DFT results

| Formula | System | Method | Remark | ⁷¹Ga quadrupole coupling constant (C_Q) [MHz] |
|---|---|---|---|---|
| reduced-density amorphous InGaZnO4 (ρ = 5.24 g cm⁻³) | Ga atom (bonded to 4 O; 3.73 Å from the defect) at interstitial H (charge +1; as a hydroxyl; nearest metals Ga at 2.4 Å, Zn at 2.5 Å, Ga at 2.7 Å, Ga at 3.4 Å and Zn at 3.5 Å) | LAK on r2SCAN geometries | such values missed their lab check; a learned potential made the glass | 7.1 |